| Crystal | Space group | Case | measured | Method | Work function [eV] |
|---|---|---|---|---|---|
| Sc5Hf2Ta3Os10 | R-3m | (11-20) surface | - | DFT-r2SCAN | 4.5 |
| Al2Cr3N6 | P6_322 | (11-22) surface | - | DFT-r2SCAN | 5.2 |
| TiSeS | P2_1/m | (001) surface | - | r²SCAN+rVV10 | 5.7 |
| Nb5Si3 | I4/mcm | (310) surface | - | DFT-r2SCAN | 4.0 |
| Zr3In | Pm-3m | (110) surface | - | DFT-r2SCAN | 3.9 |
| ScVRu2 | P4/mmm | (110) surface | - | DFT-r2SCAN | 3.6 |
| Hf2WSi2 | P4/mbm | (301) surface | - | DFT-r2SCAN | 4.3 |
| Mn3Fe2Ge3 | P63/mcm | (10-12) surface | - | DFT-r2SCAN | 4.5 |
| In2Ti10N9 | R-3m | (0001) surface | - | DFT-r2SCAN | 3.9 |
| ThPt3 | Pm-3m | (111) surface | - | DFT-r2SCAN | 4.1 |
| KPt5 | P6/mmm | (11-20) surface | - | DFT-r2SCAN | 4.3 |
| Ti4N5 | P-1 | (20-1) surface | - | DFT-r2SCAN | 4.0 |
| Hf3Hg4B4 | P-3m1 | (0001) surface | - | DFT-r2SCAN | 4.6 |
| Hf2ZrNi2 | C2/m | (10-1) surface, non-spin-polarized | - | DFT-r2SCAN | 3.3 |
| ordered Ba0.5Ca0.5Pd2Si2 | P4/mmm | (102) surface | - | DFT-r2SCAN | 3.4 |
| ScTa4Ge3 | I4/mcm | (310) surface | - | DFT-r2SCAN | 3.9 |
| TaFeSi2 | Pbam | (021) surface | - | DFT-r2SCAN | 4.7 |
| kotulskite (PdTe) | P63/mmc | (10-10) surface | - | DFT-r2SCAN | 4.9 |
| Heusler Co2NbAl | Fm-3m | (111) surface | - | DFT-r2SCAN | 4.5 |
| BaPdGe | P2_13 | (110) surface | - | DFT-r2SCAN | 2.3 |
| Zr3Pd4P3 | Pnma | (302) surface | - | DFT-r2SCAN | 4.6 |
| Co3Si | Cmmm | (010) surface | - | DFT-r2SCAN | 4.7 |
| In3Se2 | R-3m | (01-15) surface | - | r²SCAN+rVV10 | 4.2 |
| Sc4RhSn4 | C2/m | (10-1) surface | - | DFT-r2SCAN | 3.7 |
| Lu3MgAs3Te | P4/nmm | (001) surface | - | r²SCAN+rVV10 | 4.7 |
| Pd4Hg5Sb | Cmmm | (110) surface | - | DFT-r2SCAN | 4.6 |
| Zr6Pd16Zn7 | Fm-3m | (100) surface | - | DFT-r2SCAN | 4.1 |
| B2 MgTl | Pm-3m | (111) surface | - | DFT-r2SCAN | 3.7 |
| CaPtSn2 | Immm | (101) surface | - | DFT-r2SCAN | 3.5 |
| Pt6CuPb | Fm-3m | (211) surface | - | r²SCAN+rVV10 | 4.7 |
| Mn4GeP | Pnma | (110) surface | - | DFT-r2SCAN | 3.8 |
| ε-NbN | P63/mmc | (10-11) surface | NbN (phase not stated): work function = 3.92 eV | DFT-r2SCAN | 4.0 |